1. (331)-oriented LiRuSbZn surface (space group F-43m, no. 216): r2SCAN+rVV10 surface energy γ 1.03 J/m2
2. Co5GaMn4 (space group P4/mmm, no. 123): DFT-r2SCAN ρ_calc 8.37 g/cm³, energy relative to competing phases 60 meV atom⁻¹, cohesive energy E_c 4.08 eV/atom, electronic DOS g(E_F) 0.63 per eV per atom